DFT results

tetragonal ordered Hf0.2Zr0.3Ti0.5Zn (I4mm) by PBEsol → electronic DOS in a window of about ±0.4 eV centered on the Fermi energy 0.630 states/eV per atom, ΔE_mix vs. P4/mmm HfZr4Zn5 and P4/mmm HfTi4Zn5 9.698 meV/atom